Computed values

[DFT-r2SCAN] Pd21Mn11 (P4/mmm, no. 123), (001) surface plane: surface energy = 1.7 J/m2
[r2SCAN+rVV10] Sn5S6 (C2/m, no. 12), (110) surface plane: work function = 4.6 eV
[DFT-r2SCAN] O3-NaScO2 (R-3m): relative energy of the chalcopyrite form = 201 meV per atom
[r2SCAN+rVV10] InPt5As (P4/mmm, no. 123): calculated band gap = 0.0 eV
[DFT-r2SCAN] CuV2O6 (copper(II) metavanadate) (P-1, no. 2): bulk modulus = 42 GPa
[DFT-r2SCAN] Li2BiSe3 (P-1): shear modulus = 9 GPa, Young's modulus = 23 GPa
[DFT-r2SCAN] Ca6MnN5 (P63/mcm): largest atomic moment = 1.63 μB, magnetisation = 0.00 T, lead of parallel spins over the best other order = -4 meV per magnetic atom
[DFT-HSE06] zinc-blende beryllium telluride: calculated band gap = 2.7 eV; vs measured: band gap 2.8 eV (zinc blende, 300 K, indirect, optical reflection)
[DFT-HSE06] Ba2OBr2 (Ibam): calculated band gap = 4.5 eV
[DFT-r2SCAN] SnAuCu (I4/mmm, no. 139), (110) surface plane: work function = 4.5 eV
[r2SCAN+rVV10] Sr3Pd4As4 (Pmmm): shear modulus = 39 GPa, Young's modulus = 101 GPa
[DFT-r2SCAN] CdIn4Sb4S (Imm2): net magnetic moment = 0.0 μB/atom